Calculated properties

Crystal  Symmetry  System  Method  Remark  Result
baddeleyite-type HfO2  -  complex of C on the O site and La on the Hf site (C_O–La_Hf), charge +2, spin 1/2, on the O site with 3 Hf at a mean 2.08 Å, about C1 symmetry, nucleus: Hf with 7 O at 2.04 to 2.26 Å and 1 C at 2.47 Å, 2.47 Å from the atom with the most spin  HSE06  the isotropic part lacks core polarization  principal component of A(¹⁷⁷Hf) with the smallest absolute value -6.93 MHz; intermediate-magnitude principal value of the ¹⁷⁷Hf hyperfine tensor -11.4 MHz; principal component of A(¹⁷⁷Hf) with the largest absolute value -12.8 MHz
TiSi  Pnma  Pd on Ti's site, rich limits set by the pure elements or spontaneous vacancies, ignoring other compounds  optB86b-vdW on r2SCAN geometries  not checked against measurements  Pd impurity formation energy in the Ti-rich limit, referenced to bulk Pd 1.85 eV; Pd impurity formation energy in the Si-rich limit, referenced to bulk Pd 0.30 eV
isolated O2 molecule on free-standing graphene with a di-vacancy rimmed by 4 substitutional N atoms  -  -  RPBE-D3(0) on r2SCAN+rVV10 geometries  r2SCAN+rVV10 missed its lab check on the few such cases measured; the molecule can also react with the sheet  E_ads (physisorption, negative = bound) -0.107 eV
bixbyite In2O3  Ia-3, #206  complex of N on the O site and a vacancy on the In sublattice (N_O–V_In), In sublattice position coordinated by 6 O atoms, mean separation 2.19 Å, total spin magnetization 0 μB (charge state +2), 1 μB (charge state +1)  HISS  it has rearranged away from the named sites; one charge is never the lowest (negative U); such values missed their lab check  optical ionization energy (vertical) for electron detrapping from charge +1 2.40 eV
reactant complex of the gas-phase abstraction Co(tmeda)Cl2 + NH2 → Co(CH3N(CH3)CH2CHN(CH3)CH3)Cl2 + NH3  -  triplet; tmeda: tetramethylethylenediamine  PBE0-D3(BJ)//ωB97X-D3(BJ)  not checked against measurements; spin-contaminated  H − H(separated reactants) at 298 K -31.1 kJ/mol
Al(C2H5)2(hfac) adsorbed on Al/Cu-terminated θ-CuAl2(101)  -  hfac: hexafluoroacetylacetonate  r2SCAN+rVV10//rev-vdW-DF2  the same calculation in rev-vdW-DF2 missed its lab check  adsorbate binding energy (negative = attractive) -2.09 eV; energy of formation from Al(s), CH4(g), H2O(g), HF(g) and H2(g) 9.63 eV
non-crystalline In–Ga–Zn oxide with [In]:[Ga]:[Zn] = 1:4:1  -  H atom (of a hydroxyl; nearest O at 0.993 and 1.70 Å; its O has Ga at 2.06 Å (which has 5 O), In at 2.12 Å (5 O)) at interstitial H (charge -1; as a hydroxyl; nearest metals Ga at 2.4 Å, In at 2.4 Å, Ga at 2.5 Å, Zn at 2.6 Å and Ga at 2.7 Å)  HSE06 on r2SCAN geometries  such values missed their lab check, which had only other elements; a learned potential made the glass; metals trap two of the electrons, and in HSE06 such forms are almost never as stable as charge +1  ²H C_Q 0.202 MHz; quadrupole asymmetry parameter η 0.14
gas-phase dissociation Se(NH2)(OtBu)⁺ → Se(OtBu)⁺ + NH2  -  -  ωB97M-V//ωB97X-D3(BJ)  not checked against measurements  dissociation energy D_0 2.96 eV